First-principles data

At the DFT (PBE) level, Li4AsF [R-3m] shows a mean electron effective mass of 0.31 electron masses.
According to DFT (PBE), Na2KS3 [Amm2] (+2.25% axial strain along [100] at fixed cross-section) has a mean electron effective mass of 0.53 electron masses.
According to DFT (PBE), HfZrTi2O8 [C222] (+1% biaxial strain in the (100) plane) (remark: doubtful) has a mean electron effective mass of 0.83 electron masses.
According to DFT (PBE), ordered K0.5Li0.5NbO3 [R3] (remark: doubtful) has a mean electron effective mass of 0.99 electron masses.
According to GLLB-SC, GeSiN2O [Cc] (+2% [010] uniaxial strain) has a mean electron effective mass of 0.44 electron masses.
At the optB88-vdW level, AlNbO4 [P-4m2] (at 2 GPa) (remark: doubtful) shows a mean electron effective mass of 0.73 electron masses.
At the DFT (LDA) level, ordered GeS0.125Se0.375Te0.5 [Pm] (+1.6% [010] uniaxial strain) shows a mean electron effective mass of 0.33 electron masses.
According to DFT (LDA), Ta3NbO10 [Pm] has a mean electron effective mass of 0.54 electron masses.
According to DFT (r2SCAN), ordered InTe0.125Se0.125S0.75 [Cm] ((010)-plane biaxial strain: -1.5%) has a mean electron effective mass of 0.37 electron masses.
At the r2SCAN+rVV10 level, TaVO5 [P21/m] (at 4.5 GPa) (remark: doubtful) shows a mean electron effective mass of 4.11 electron masses.
According to DFT (PBE), GaIn2BP4 [Pm] ([010]–[001] shear strain: +4.5%) (remark: doubtful: the gap is so narrow that the bands may be inverted) has a mean electron effective mass of 0.40 electron masses.
According to DFT (r2SCAN), TlCu7O4 [P2/m] has a mean electron effective mass of 0.18 electron masses.
According to DFT (PBE), LaYAl2O6 [Imm2] has a mean electron effective mass of 0.83 electron masses.
At the r2SCAN+rVV10 level, ordered W0.25Mo0.75Te2 [Imm2] ((010)-plane biaxial strain: +2%) shows a mean electron effective mass of 0.78 electron masses.
At the DFT (LDA) level, Sc5InN6 [C2/m] ((001)-plane biaxial strain: +3%) (remark: doubtful: the k-points may have missed a band edge, or a crossing of bands) shows a mean electron effective mass of 0.43 electron masses.
According to BLYP, ordered Ga0.5Al0.5P [P3m1] has a mean electron effective mass of 0.13 electron masses.
According to DFT (LDA), ZnIn2S2Se2 [Cmm2] has a mean electron effective mass of 0.14 electron masses.
According to DFT (r2SCAN), ZrWO5 [I4mm] has a mean electron effective mass of 0.48 electron masses.
At the DFT (PBE) level, K3TaNb2O9 [P4mm] shows a mean electron effective mass of 0.43 electron masses.
At the WC level, cadmium metagermanate (CdGeO3) [R-3c] shows a mean electron effective mass of 0.18 electron masses.
At the rSCAN level, TiGeSiO6 [P2] (remark: doubtful) shows a mean electron effective mass of 3.21 electron masses.
At the GLLB-SC level, ordered Cd0.5Hg0.25Zn0.25S [P3m1] (P3m1 configuration, 30% heteroatomic pairs) shows a mean electron effective mass of 0.14 electron masses.
According to DFT (PBE), zirconium germanate (ZrGeO4) [I-4m2] (at 6 gigapascals) has a mean electron effective mass of 0.62 electron masses.
At the DFT (LDA) level, LuSi2TaO8 [I-4m2] shows a mean electron effective mass of 1.74 electron masses.